First-principles data

[transition-state theory on r2SCAN+rVV10] amorphous SiO2 with 4.1 OH/nm², reaction O-H* + NiCp2 → O-Ni(C5H5)* + CpH (NiCp2 = bis(cyclopentadienyl)nickel) at a full inhibitor layer of (dimethylamino)trimethylsilane (bound by SiMe3(NMe2) + H* → SiC3H9* + C2H7N; 2.8 per nm²), in-plane cell area 1.45 nm², pressure of the gas 10 Pa (remark: not checked against measurements; one patch of a glass that a learned potential made; the slab has a lower form; with estimated vibrations): log₁₀ of the net reaction rate per surface site (s⁻¹) at 150 °C, side reactions ignored = -25.8, log₁₀ of the net reaction rate per surface site (s⁻¹) at 250 °C, side reactions ignored = -20.9, log₁₀ of the net reaction rate per surface site (s⁻¹) at 350 °C, side reactions ignored = -17.5
[r2SCAN+rVV10] Mo (110), bare, reaction [C6H13S]* + MoO2Cl2 → Cl* + [C6H13S]MoO2Cl* at a full inhibitor layer of hexanethiol (bound by HexSH → C6H13S* + ½ H2; 5.9 per nm²), simulation cell cross-section 1.54 nm² (remark: not checked against measurements; other bonds change too): adsorbed-product state energy with respect to the isolated reactants = -2.77 eV, reaction energy including product desorption, relative to the separated reactants = 1.10 eV
[r2SCAN+rVV10] bare TiN(100) surface, reaction ZrCp(NMe2)3 → Zr(NMe2)3* + C5H5* (ZrCp(NMe2)3 = (cyclopentadienyl)tris(dimethylamido)zirconium), simulation cell cross-section 1.16 nm² (remark: not checked against measurements): adsorbed-product state energy with respect to the isolated reactants = -2.18 eV
[transition-state theory on r2SCAN+rVV10] amorphous HfO2 with 6.7 OH/nm², HfCl4 adsorbed on a full inhibitor layer of aniline (bound by aniline + OH* → C6H6N* + H2O; 4.2 per nm²), less one molecule per cell,, in-plane cell area 1.19 nm², pressure of the gas 10 Pa (remark: not checked against measurements; it binds more strongly between the inhibitors; one patch of a glass that a learned potential made; rates may be too high at low temperature; with estimated vibrations): log10 of the equilibrium site occupancy (fraction of sites) by the intact molecule at 250 °C, neglecting reactions = -6.6